Bi3In3S8 (space group R-3m) by r2SCAN+rVV10 => formation energy -0.5 eV/atom